Calculated properties

compound & space group & functional & result \\
\hline
MgBe$_{4}$Se$_{5}$ & I-4 & r2SCAN+rVV10 & mass density 4.06 g/cm^3; energy above the convex hull of competing phases 42 meV per atom; E$_{coh}$ 4.09 eV atom⁻¹ \\
As$_{3}$Se$_{2}$ & R-3m & rev-vdW-DF2 & mass density 5.71 g/cm^3; energy above the convex hull of competing phases 49 meV per atom; electronic density of states at the Fermi level N(E$_{F}$) 0.48 per eV per atom \\
ScTi$_{4}$N$_{5}$ & R-3m & DFT-r2SCAN & bulk modulus 279 GPa \\
K3AuO & Pm-3m & DFT-r2SCAN & bulk modulus 22 GPa \\